First-principles data

At the LDA level, CuHgLiS4Si [I-4] shows a bulk modulus of 72 GPa.